Computed values

| Crystal | Space group | System | Functional | Remark | Result |
|---|---|---|---|---|---|
| Pd₈AuZn₂ | C2/m, monoclinic | - | r2SCAN meta-GGA | - | shortest distance between two atoms 2.630 Å |
| HfTaS₂Se₂ | P3m1, trigonal | neutral sulfur-on-selenium antisite defect (SSe) (next to 3 Hf), 24-atom cell | optB86b-vdW | - | density of states within about 0.4 eV of the Fermi level 0.353 states/eV per atom |
| Cs₂KNa₃I₆ | Cm, monoclinic | - | GGA-PBEsol | - | volume 41.2 Å³/atom |
| SrAu₂Sn₂ | P4/nmm, tetragonal | - | r2SCAN meta-GGA | doubtful | density of states within about 0.2 eV of the Fermi level 0.417 states/eV per atom |
| Sc₆SnSe₅ | C2/m, monoclinic | substitutional aluminum impurity at the scandium site (AlSc) (site 1 of 2), 1 in 24 | r2SCAN meta-GGA | - | density of states within about 0.4 eV of the Fermi level 0.503 states/eV per atom |
| ordered Ni₄PdAl₂.₅Ga₀.₅ | I4/mmm, tetragonal | - | GGA-PBEsol | - | volume 11.9 Å³/atom |
| Cu2Sb-type manganese aluminum germanide | P4/nmm, tetragonal | substitutional palladium impurity at the manganese site (PdMn), 1 in 8 | r2SCAN meta-GGA | - | substitution energy -0.10 eV |
| SrCa₃Zn | Cm, monoclinic | neutral native strontium interstitial (Srᵢ), 30-atom cell | GGA-PBEsol | - | density of states within about 0.4 eV of the Fermi level 1.139 states/eV per atom |
| Fe₅AlSi₄ | P4/mmm, tetragonal | - | PBEsol+DMFT | - | computed band gap 0.00 eV |
| Bi₃SbO₆ | Pc, monoclinic | - | evGW@r2SCAN | - | computed band gap 2.99 eV |
| BaMg₂AgZn | I4mm, tetragonal | - | MS0 | - | density of states within about 0.2 eV of the Fermi level 0.681 states/eV per atom |
| BaCuSn | P4/nmm, tetragonal | (100)-oriented surface, 11.7 Å film | DFT-LDA | - | work function 2.61 eV |
| SrPtCuAl₅ | Imm2, orthorhombic | neutral native aluminum interstitial (Alᵢ), 32-atom cell, from the pure elements | vdW-DF3-opt1 | doubtful: it includes the strain energy of another functional's geometry | defect formation energy 1.90 eV |
| IrO2 | P42/mnm | (100) surface, 9.0 Å film | r2SCAN meta-GGA | doubtful: the cells may differ in a second way, such as a distortion that only some of them made, so their differences needn't come from the stated change | work function 6.46 eV |
| NaAlSe2 | I4/mcm | (100) surface, 15.1 Å film | DFT-LDA | - | ionization energy 6.18 eV |
| AgIBr₂ | C2/m, monoclinic | (100)-oriented surface, 11.0 Å film | r2SCAN meta-GGA | - | ionization energy 5.89 eV |
| MnRh₂Ga | Fm3̄m, cubic | - | r2SCAN+rVV10 | - | density of states within about 0.2 eV of the Fermi level 0.607 states/eV per atom; mean Fermi velocity 3.034 10⁵ m/s; spin polarisation near the Fermi level 66.34 %; largest spin moment on one atom 3.820 μB |
| CaSn₂S₄ | Ama2, orthorhombic | - | RS-DDH | - | computed widest gap near the Fermi level 2.338 eV; computed gap between filled and empty levels 2.338 eV |
| Sr₂ZnAsBi | Cmc2₁, orthorhombic | substitutional selenium impurity at the bismuth site (SeBi), 1 in 6 | r2SCAN+D3(BJ)+SOC | - | computed widest gap near the Fermi level 0.267 eV; computed gap between filled and empty levels 0.000 eV |
| Y8As4PSe3 | R-3m | neutral As-on-Se antisite, 32-atom cell | r2SCAN meta-GGA | - | density of states within about 0.4 eV of the Fermi level 0.253 states/eV per atom |
| Ruddlesden-Popper Rb₃Cd₂Cl₇ | - | - | SevenNet-l3i5 (machine-learned potential) | - | energy of formation -1.58 eV/atom |
| Pd₄Au₃ | Immm, orthorhombic | (010)-oriented surface, 9.9 Å film | HISS | doubtful: it includes the strain energy of another functional's geometry | surface energy 1.35 J/m2 |
| corundum-type gallium oxide | - | substitutional lithium impurity at the gallium site (LiGa), 1 in 16 | r2SCAN+rVV10 | - | net spin moment of the cell 2 μB; largest spin moment on one atom 0.290 μB |
| HfZrAl | P6₃/mmc, hexagonal | - | r2SCAN-L | - | computed band gap 0.00 eV |
| Hf4SSe6Te | P3m1 | As substituting for Se (site 6 of 6), 1 in 24 | rVV10 | - | substitution energy 1.78 eV |
| Au5Ag6Zn | Immm | (001) surface, 12.0 Å film | r2SCAN meta-GGA | - | mean distance to the nearest neighbour 2.810 Å; distance between the film's outermost nuclei 10.16 Å; shortest distance between two atoms 2.695 Å |
| Li₆CuB₄O₁₀ | P1, triclinic | neutral vacant oxygen site (VO) (site 8 of 10), 42-atom cell | TPSS | - | net spin moment of the cell 2 μB; largest spin moment on one atom 0.612 μB |
| K₂PdF₃Cl | Amm2, orthorhombic | neutral vacant chlorine site (VCl), 28-atom cell, from the pure elements | r2SCAN meta-GGA | - | defect formation energy 2.43 eV |
| IrRhZn4Si2 | - | (11-20) film, about 8 Å thick, with Ru for the outermost Ir | GGA-PBEsol | - | computed band gap 0.00 eV |
| NbV₃O₁₀ | Pm, monoclinic | - | r2SCAN+D3(BJ) | - | energy of formation -2.56 eV/atom |
| strontium zinc oxide | P3₁21, trigonal | neutral vacant oxygen site (VO), 36-atom cell | r2SCAN meta-GGA | - | largest shift of a host atom 0.429 Å |
| Y2Co2Zn | Immm | - | r2SCAN meta-GGA | - | density of states within about 0.4 eV of the Fermi level 0.736 states/eV per atom |